monoclinic HfO2 in P21/c, interstitial Mo, charge +1, spin 1/2, about C1 symmetry, nucleus: O with 1 Mo at 2.10 Å and 3 Hf at 2.10 to 2.18 Å, 2.1 Å from the atom with the most spin by DFT-HSE06 => principal component of A(¹⁷O) with the smallest absolute value 2.09 MHz, ¹⁷O principal hyperfine coupling constant (middle by magnitude) 4.11 MHz, principal component of A(¹⁷O) with the largest absolute value -5.82 MHz, core-polarisation term of the isotropic ¹⁷O HFCC 0.91 MHz
bare Co(0001), Si atom (bonded to 2 N and 2 C) of intact adsorbed SiMe2(NMe2)2, coverage 1.19 per nm² by r²SCAN+rVV10 => internuclear distance of the silicon-nitrogen bond 1.79 Å, shortest Si-C bond distance 1.85 Å, Si-C bond length (max) 1.88 Å, height h above the top non-H atom of the adsorbate-free slab 3.3 Å
bare Mo(110) surface, reaction MoCp2H2 → MoH(C5H5)2* + H* (MoCp2H2 = bis(cyclopentadienyl)dihydridomolybdenum) at a full inhibitor layer of acetic acid (bound by AcOH → C2H3O* + O* + ½ H2; 3.9 per nm²), 1.54 nm² cell, gas at 10 Pa by transition-state theory on r²SCAN+rVV10 (remark: not checked against measurements; a higher saddle may lie on the way; a spectator ligand has slipped on or left its metal; assumes that the H is carried off; with estimated vibrations) => common logarithm of the net per-site reaction rate in s⁻¹ at 150 °C, competition from other reactions ignored 1.2, common logarithm of the net per-site reaction rate in s⁻¹ at 250 °C, competition from other reactions ignored 0.7, common logarithm of the net per-site reaction rate in s⁻¹ at 350 °C, competition from other reactions ignored 0.4
isolated neutral Lu–Hf diatomic system, lowest electronic state found, head-on collision, by centre-of-mass energy by scalar-relativistic LDA (remark: not checked against measurements) => minimum approach distance at an energy of 300 eV 0.965 Å, minimum approach distance at an energy of 1000 eV 0.745 Å, minimum approach distance at an energy of 3000 eV 0.568 Å
ZnO (hexagonal, P63mc) with 2.78% Zr occupancy on the Zn site (1.2×10²¹ cm⁻³), periodic array of neutral dopants, at the undoped r2SCAN lattice, no spin-orbit coupling by LAK on r²SCAN geometries (remark: the same calculation in HSE06 missed its lab check) => electron optical mass parallel to c for the rigid-band host at equal carrier concentration 0.549 m_e, rigid-band optical mass m*_opt perpendicular to c of the undoped crystal at matched electron density 0.567 m_e
NO on clean Ru(0001), coverage 0.99 per nm², intact by rev-vdW-DF2 (remark: the same calculation in r2SCAN+rVV10 missed its lab check) => electronic adsorption energy ΔE_ads, exothermic negative -2.86 eV
gas-phase dissociative ionization e⁻ + GaMeF2 → GaMeF + F⁺ + 2 e⁻ by B2GP-PLYP-D3(BJ)//ωB97X-D3(BJ) (remark: not checked against measurements) => 0 K thermochemical limit for the reaction 22.87 eV
ordered InAs0.25P0.75 in P-43m, interstitial boron atom (B_i), an ordered alloy by DD-RSH-CAM => nearest-neighbour B–P distance, charge state +3 1.94 Å, nearest-neighbour B–P distance, charge state +1 1.74 Å
perovskite SrTiO3 with 2 N for O and 1 O vacancy in 8 formula units, lowest arrangement found, stress-free, space group P1, pseudocubic axes a ≤ b ≤ c by DFT (LDA) (remark: the same calculation in PBEsol on the r2SCAN+rVV10 structure missed its lab check) => optical dielectric constant along the a axis 6.26, ε∞ along b 6.32, ε∞ (E ∥ c) 6.59
gaseous AlClI, name: chloroiodoaluminium by r²SCAN-D4//ωB97X-D3(BJ) (remark: not checked against measurements) => vertical ionisation energy (VIE) 8.42 eV, VEA 1.67 eV, adiabatic electron affinity (EA_a) 2.27 eV, anion VDE 2.70 eV
BP in F-43m, substitutional As solute on the P site at a coherent (111) twin boundary, a rotation twin, charge 0 by PBEsol on rescaled r²SCAN geometries (VASP) (remark: not checked against measurements) => segregation energy at the site closest to the fault plane (negative = bound) -0.046 eV
(010) 180° domain wall in orthorhombic Pca21 Hf0.5Zr0.5O2, with the tetragonal pattern reversed and the polar layers shifted by half a cell, cations ordered in planes that alternate along c, at +1% biaxial strain across the polar axis by r²SCAN+rVV10 (remark: not checked against measurements; the cell's two walls differ) => γDW 337.5 mJ/m², Em of the whole wall for one step, with O retained in its cation tetrahedron 254.4 mJ/m², E_crit for rigid DW motion (0 K, O remaining in its cation tetrahedron) 47 MV/cm
amorphous InGaZnO_x (In/Ga/Zn molar ratio 2/2/1), Zn atom (bonded to 4 O; 2.75 Å from the defect) at interstitial H (charge -1; as H on metal; nearest metals Ga at 1.7 Å, Zn at 1.8 Å, Zn at 2.7 Å, Ga at 3.0 Å and Ga at 3.1 Å) by LAK on r²SCAN geometries (remark: such values missed their lab check; a learned potential made the glass; usually not the lowest form at this charge; the sign means little, as η is near 1) => electric quadrupole interaction constant C_Q(⁶⁷Zn) -16.3 MHz
arsenic-doped silicon (Fd-3m) with a substitutional dopant concentration of 7.7×10²⁰ cm⁻³ (1.56 at.%), periodic array of neutral dopants, at the undoped r2SCAN lattice, no spin-orbit coupling by TASK on r²SCAN geometries (remark: not checked against measurements) => Fermi energy EF above the conduction-band minimum (CBM) 0.231 eV
nickel silicide Ni2Si in Pnma, one F atom captured by the Ni monovacancy, the lowest of the inequivalent Ni sites, F next to 1 Si, including the vacancy's formation, F taken from HF with release of H2, removed Ni referred to the pure element by DFT-r2SCAN (remark: not checked against measurements) => E_sol (no ZPE) 3.11 eV, solution energy E_sol including zero-point energy 3.05 eV
interstitial hydrogen in low-density amorphous InGaZnO4 (5.24 g/cm³), charge 0, with H bonded to Zn at 1.76 Å, and 2.39 Å from the nearest O by DFT-r2SCAN (remark: a learned potential made the glass) => q_Bader(H) -0.10 e
gaseous TiMe3⁻, triplet, anion of: trimethyltitanium by B2GP-PLYP-D3(BJ)//ωB97X-D3(BJ) (remark: the singlet is spin-contaminated, so the true gap may differ much; a ground state's spin is unsure) => ΔE_elec(singlet − triplet) 0.19 eV
h-BN, vacancy–hydrogen defect pair (V_B–H_i), at the measured lattice, charge -2, C1 symmetry, local vibrational mode: the only one, mainly a stretch of N-H by RPBE (remark: the structure may be metastable in r2SCAN; rough, as the stretch pulls hard on its neighbours) => wave number within the harmonic approximation 2593 cm-1
alpha-Al2O3 in R-3c, C on Al's site next to Si on Al's site, charge 0, C3 symmetry, atom: the defect's C, with 3 O and 1 Al as neighbours by DFT-r2SCAN => single-atom spring constant k_max along the stiffest direction with all other atoms clamped 34.0 eV/Å², intermediate principal value of the onsite force-constant tensor Φii (all other atoms clamped) 22.7 eV/Å², smallest eigenvalue of the on-site force-constant matrix with all other atoms held fixed 22.5 eV/Å²
gallium nitride GaN, mercury at the gallium position (HgGa), in its lowest form at each charge by DD-r²SCAN (remark: not checked against measurements) => acceptor ionization energy (-/0) 1.01 eV, dε(0/-1)/dP, referenced to the VBM 0 meV/GPa, pressure coefficient of the depth of the (0/-1) charge transition level below the conduction band edge 38 meV/GPa; vs lab value: GaN (P63mc): defect level above the valence band 0.41 eV (for Hg, acceptor)
amorphous InGaZnO_x (In/Ga/Zn molar ratio 1/4/1), O atom (bonded to 2 Ga and 1 Zn; 3.91 Å from the defect) at an O vacancy holding one H (charge -1; as H on metal; the missing O was bonded to 1 In and 2 Ga; nearest metals Ga at 1.4 Å, In at 1.9 Å, Ga at 2.1 Å, In at 3.4 Å and Ga at 3.5 Å) by LAK on r²SCAN geometries (remark: such values missed their lab check; a learned potential made the glass; metals trap two of the electrons, and in HSE06 such forms are almost never as stable as charge +1) => nuclear quadrupole coupling constant C_Q of ¹⁷O 4.23 MHz
clean TiC(100) versus amorphous SiO2 with a surface OH density of 4.1 per nm², initial uptake of MoCl5 with no inhibitor, precursor at 10 Pa by transition-state theory on r²SCAN+rVV10 (no better than guessing on published processes) (remark: this method missed its lab check on sticking probabilities; first steps on ideal surfaces, not a film's selectivity; one patch of a glass that a learned potential made; the slab has a lower form; this approach missed its lab check on selectivity; uptake on SiO2 may be too low; uptake on TiC(100) may be too high) => lg of the uptake rate on TiC(100) relative to that on SiO2, at 250 °C 1, lg of the uptake rate on TiC(100) relative to that on SiO2, at 400 °C 1.8, lg of the uptake rate on TiC(100) relative to that on SiO2, at 550 °C 2.2
iPrOH adsorbed on diamond(100)-(2×1), with one H on each dimer atom, coverage 0.99 per nm², intact by ωB97M-V//r²SCAN+rVV10 (remark: not checked against measurements) => electronic adsorption energy ΔE_ads, exothermic negative -0.36 eV
gaseous PdOBr⁺, triplet, cation of: bromooxopalladium by ωB97X-D3(BJ) (remark: a ground state's spin is unsure) => zero-point vibrational energy 0.061 eV
aqueous conversion of [Ce(O2)(H2O)6]²⁺ (distorted dodecahedral, singlet, ligand bound by 2 O) to [Ce(O2)(H2O)7]²⁺ (tricapped trigonal prismatic, singlet, ligand bound by 2 O), balanced by liquid water; ligand, in any protonation state: peroxide by PBE0-D3(BJ)/SMD//B3LYP-D4 with no outer waters (remark: not checked against measurements; a structure keeps a stray imaginary mode) => ΔG° at 25 °C 10.4 kJ/mol
interstitial H near the interface of amorphous Al2O3 on amorphous InGa3Zn2O8, 4.1 Å into the amorphous Al2O3 from interface 2, bonded to 1 O at charge +1, bonded to 2 Al at charge -1 by DFT-HSE06 (remark: one site in one model; shallow levels aren't counted) => stable charge state across the a-InGa3Zn2O8 band gap 1 e
a free-standing (101) film of 8 cation layers cut from polar orthorhombic (Pca21) Hf0.5Zr0.5O2, polar axis c, Hf and Zr in alternate planes, in-plane lattice relaxed, with areas as cut, bare, faces named by its polarization as cut by HSE06 on r²SCAN+rVV10 geometries (remark: not checked against measurements; the film left that phase as it relaxed, and what it became depends on the search; the k-mesh can miss a band edge) => ionization potential of the positively poled surface 7.82 eV, IP on the negative side of the polarization 7.63 eV, electron affinity of the positive polar surface 2.52 eV, Eea (negatively polarised face) 2.33 eV, computed band gap (counting any surface states) 5.30 eV
Mo((CH3)3CN)2(HN(CH3)2)(N(CH3)2)(NH) adsorbed on Mo/N-terminated β-Mo2N(001) by rev-vdW-DF2 => shortest Mo-Mo bond length at the adsorbate/surface interface 2.77 Å, smallest bond length between H of the adsorbate and Mo of the surface 2.15 Å, smallest bond length between N of the adsorbate and Mo of the surface 1.97 Å, longest intra-adsorbate C-C bond length 1.56 Å, maximum Mo-N bond length within the adsorbate 2.49 Å, maximum C-N bond length within the adsorbate 1.49 Å
quartz (SiO2) in P3221, magnesium–hydrogen defect pair (Mg_Si–H_i), net spin 1 μB at charge -2 and 0 μB at charge -3 by DD-r²SCAN (remark: one charge is never the lowest (negative U); the pair isn't bound at some charges; an unsure charge correction; one vibration describes it poorly; such barriers missed their lab check, and real ones can be far lower) => height of the crossing point above the initial-state minimum in the configuration coordinate diagram, electron capture at q = -2 0.38 eV, activation barrier for capture of an electron at charge -2, Marcus model 0.08 eV, Marcus barrier height for hole trapping at the defect with charge -3 1.66 eV
one Sn atom on free-standing graphene with a 21.8° tilt boundary of pentagons and heptagons, where it lands by r²SCAN+rVV10 (remark: this method missed its lab check) => distance from the sheet's mid-plane 2.45 Å
gas-phase dissociation HfCp2H2⁻ → HfCp2H + H⁻ by ωB97M-V//ωB97X-D3(BJ) (remark: not checked against measurements) => E_diss at 0 K 2.60 eV
cleavage of the Si(NCO)–H bond in gas-phase SiH(NCO) by PBE0-D3(BJ)//ωB97X-D3(BJ) (remark: not checked against measurements) => dissociation energy at 0 K 2.93 eV